According to WC, RuNb₂ (P-3m1) has an electronic DOS in a window of about ±0.2 eV centered on the Fermi energy of 0.498 states/eV per atom. According to HSE12, InIr₂W(110) surface (P4/mmm) (d_slab = 16.1 Å) has an electronic DOS in a window of about ±0.2 eV centered on the Fermi energy of 0.343 states/eV per atom. At the HSE06 level, NiIr₄ (I4/m) shows an electronic DOS in a window of about ±0.2 eV centered on the Fermi energy of 0.918 states/eV per atom. At the rVV10 level, a 2D sheet of Ti₂PSe₂ (R-3m) (thickness of 2 layers) shows an electronic DOS in a window of about ±0.2 eV centered on the Fermi energy of 0.430 states/eV per atom. At the HSEsol level, CuHf₂Ge(100) surface (P2₁/m) (d_slab = 9.9 Å) shows an electronic DOS in a window of about ±0.2 eV centered on the Fermi energy of 0.376 states/eV per atom. At the MVS level, the (010) surface of TaV2N (C2/m) (8.7 Å film) shows an electronic DOS in a window of about ±0.2 eV centered on the Fermi energy of 0.619 states/eV per atom. According to LDA, CuMoTi₂ (P4/mmm) has an electronic DOS in a window of about ±0.2 eV centered on the Fermi energy of 0.980 states/eV per atom and an average Fermi velocity of 3.208 10⁵ m/s. According to SOGGA, InAg₂Ca(10-10) surface (P6₃/mmc) (d_slab = 4.1 Å) (remark: doubtful) has an electronic DOS in a window of about ±0.2 eV centered on the Fermi energy of 0.479 states/eV per atom.